r²SCAN+SOC predicts that V_Nb (q = 0) (site 3 of 3) in C6 Nb5 Ti1 (No. 12) (36-atom simulation cell, with respect to the elemental phases) (remark: doubtful: it includes the strain energy of another functional's geometry) has a formation energy of 5.0 eV.
r2SCAN gives V_Se (q = 0) in Ag1 S1 Sc1 Se2 Sr1 (No. 63) (36-atom simulation cell, with respect to the elemental phases) a formation energy of 2.8 eV.
PBEsol predicts that Ni_Ru (q = 0) in Ni1 Ru1 Sc2 (No. 225) (32-atom simulation cell, with respect to the elemental phases) has a formation energy of 0.2 eV.
r²SCAN+rVV10 gives a neutral N vacancy (site 4 of 5) in Ga3Al3N5P (Pm) (24-atom cell, from the pure elements) a formation energy of 3.6 eV.
MS0 gives Mo_i (q = 0) in C2 Mo1 Ta2 V1 (No. 156) (24-atom simulation cell, with respect to the elemental phases) (remark: doubtful: it includes the strain energy of another functional's geometry) a formation energy of 5.7 eV.
WC predicts that Cu_i (q = 0) in ordered Ga0.25Al0.75P0.75As0.25 (No. 8) (32-atom simulation cell, with respect to the elemental phases) (remark: doubtful: it includes the strain energy of another functional's geometry) has a formation energy of 2.0 eV.
PBEsol predicts that a neutral K vacancy (site 1 of 2) in K2TaNbO6 (Cm) (30-atom cell, from the pure elements) has a formation energy of 4.5 eV.
vdW-DF2 predicts that Ir_Mo (q = 0) (next to 3 Ir, 10 Mo and 1 Pt) in Al1 Ir2 Mo12 Pt1 (No. 25) (32-atom simulation cell, with respect to the elemental phases) (remark: doubtful: it includes the strain energy of another functional's geometry) has a formation energy of -0.3 eV.
PBEsol predicts that Sn_Ga (q = 0) in Ga2 In2 O8 Sn1 (No. 12) (39-atom simulation cell, with respect to the elemental phases) has a formation energy of 1.2 eV.
PET-OMat-S (machine-learned potential) predicts that N_C (q = 0) in C2 Hf1 N3 Ti4 (No. 12) (30-atom simulation cell, with respect to the elemental phases) has a formation energy of -1.6 eV.
PBEsol predicts that V_S (q = 0) (site 3 of 3) in Ba2 Cu2 S5 U1 (No. 12) (30-atom simulation cell, with respect to the elemental phases) has a formation energy of 4.3 eV.
LDA gives a neutral Cu-on-Pt antisite in PtCu2Al (C2/m) (36-atom cell, from the pure elements) (remark: doubtful: it includes the strain energy of another functional's geometry) a formation energy of 1.2 eV.
r²SCAN+rVV10 predicts that Ta_Si (q = 0) (site 2 of 2) in La1 O8 Si2 Ta1 (No. 82) (24-atom simulation cell, with respect to the elemental phases) has a formation energy of 1.7 eV.
r2SCAN gives V_Ni (q = 0) in Al1 Ni1 O4 Sc1 (No. 74) (28-atom simulation cell, with respect to the elemental phases) (remark: not the ground state) a formation energy of 3.5 eV.
PBEsol predicts that V_Sc (q = 0) (next to 1 As, 2 Bi and 3 Se) in As1 Bi1 Sc4 Se2 (No. 10) (32-atom simulation cell, with respect to the elemental phases) has a formation energy of 1.7 eV.
r2SCAN predicts that V_Ti (q = 0) in Al5 Rh4 Ti1 (No. 123) (40-atom simulation cell, with respect to the elemental phases) has a formation energy of 2.2 eV.